Simulation summary

| Formula | Case | Functional | Remark | Result |
|---|---|---|---|---|
| the reaction acac* + CH3OH* → Hacac* + CH3O* on Ru(10-15) | Hacac: acetylacetone (enol), acac: acetylacetonate | RPBE//rev-vdW-DF2 | not checked against measurements | ΔEr (each adsorbed species calculated separately) -0.10 eV |
| loss of one F atom from adsorbed SiClF₃ to the surface, forming SiClF₂* and F*, on Si-terminated MoSi₂(112) in the tetragonal phase | - | r2SCAN+rVV10//rev-vdW-DF2 | not checked against measurements | ΔEr (each adsorbed species calculated separately) -1.08 eV |
| reaction Rh(cod)(Cp)* + H* → Rh(cod)* + CpH* on Rh(111) | cod: 1,5-cyclooctadiene | r2SCAN+rVV10//rev-vdW-DF2 | this method puts whole depositions too far uphill; the slab's lower magnetic state isn't used | ΔEr (each adsorbed species calculated separately) -1.47 eV |
| amorphous WO3 with 4.1 OH per nm² (a model of tungsten's native oxide) | reaction O-H* + MoOF4 → O-MoOF3* + HF, 1.46 nm² cell | HSE06-D3(BJ)//r2SCAN+rVV10 | not checked against measurements; one patch of a glass that a learned potential made | energy change of reaction from isolated reactants to adsorbed products -0.58 eV; overall reaction energy, separated reactants to separated products 0.26 eV; E(separated products) − E(separated reactants), with the surface annealed -0.19 eV; by-product desorption energy 0.84 eV |
| reaction SiOCH(CH2N(CH3)2)(CH3)* → dmap* + Si* on Si-terminated NiSi2(111) | dmap: 1-dimethylamino-2-propoxide | optB88-vdW//rev-vdW-DF2 | not checked against measurements | ΔEr (each adsorbed species calculated separately) -0.63 eV |
| the reaction IrH(CO)* → IrH* + CO* on Ir(111) | - | RPBE//rev-vdW-DF2 | this method puts whole depositions too far uphill | ΔEr (each adsorbed species calculated separately) 0.27 eV |
| MoCl(ads) → Mo(ads) + Cl(ads) on B-covered Mo(110) (23.2 B atoms/nm²) | 1.12 nm² cell | optB88-vdW//rev-vdW-DF2 | this method puts whole depositions too far uphill | ΔEr (each adsorbed species calculated separately) 1.43 eV |
| the reaction Ta(N(CH3)2)2* → Ta(CH3NCH2)(N(CH3)2)* + H* on Si-terminated TaSi2(10-12) | - | r2SCAN+rVV10//rev-vdW-DF2 | this method puts whole depositions too far uphill | ΔEr (each adsorbed species calculated separately) 0.02 eV |
| the reaction TiCpCl* → TiCl* + (Cp)* on Si-terminated C49-TiSi2(021) (axes a < c < b) | - | RPBE//rev-vdW-DF2 | this method puts whole depositions too far uphill; the surface itself rearranges | ΔEr (each adsorbed species calculated separately) 0.79 eV |
| bare β-Si3N4(0001) | reaction Si2Cl6 → SiCl3* + SiCl3* (dissociative adsorption; SiCl3 = trichlorosilyl), 1.50 nm² cell | HSE06-D3(BJ)//r2SCAN+rVV10 | not checked against measurements; other bonds change too | final-state energy referenced to the separated reactants -5.79 eV |
| bare TiN(100) | reaction SiMe2(nBu)(NMe2) → C8H20NSi* + H* (by C-H scission, on the surface's metal atoms; SiMe2(nBu)(NMe2) = butyl(dimethylamino)dimethylsilane), 1.16 nm² cell | RPBE//r2SCAN+rVV10 | not checked against measurements | energy change of reaction from isolated reactants to adsorbed products 1.53 eV |
| elementary step Mo(NH₃)Br₄* → Mo(NH₂)Br₄* + H* on β-Mo₂N(001) (Mo/N termination) | - | RPBE//rev-vdW-DF2 | this method puts whole depositions too far uphill | ΔEr (each adsorbed species calculated separately) -0.17 eV |